formula & symmetry & method & result \\
\hline
tetragonal NbFeNi14 & P4/mmm, tetragonal & r²SCAN & ρλ along the worst axis 15.9 ×10⁻¹⁶ Ω m²; transport spin polarization 44 % \\
hexagonal AgAu5 & P-62m, hexagonal & r²SCAN & ρλ along the worst axis 9.90 ×10⁻¹⁶ Ω m² \\
tetragonal Sr2MgAg4Ge3 & P-4m2, tetragonal & r²SCAN & ρλ along the worst axis 22.3 ×10⁻¹⁶ Ω m² \\
hexagonal UPdGa & P-62m, hexagonal & r²SCAN & ρλ along the worst axis 34.4 ×10⁻¹⁶ Ω m² \\
monoclinic CaCu3Mn2Ru2O12 & C2/m, monoclinic & r2SCAN+U & ρλ along the worst axis 91.1 ×10⁻¹⁶ Ω m²; transport spin polarization 100 % \\
rhombohedral Rb2Zn3AcF12 & R-3m, rhombohedral & r²SCAN & ρλ along the worst axis 895 ×10⁻¹⁶ Ω m²; transport spin polarization -100 % \\
tetragonal FeGeAsO & P4/nmm, tetragonal & r2SCAN+rVV10 & ρλ along the worst axis 896 ×10⁻¹⁶ Ω m² \\
orthorhombic Ba3In9Sn2 & Immm, orthorhombic & r²SCAN & ρλ along the worst axis 26.5 ×10⁻¹⁶ Ω m² \\